First-principles data

At the HSE06 level, trigonal ZrSn2O6 (P-31m) shows a theoretical band gap Eg of 4.97 eV.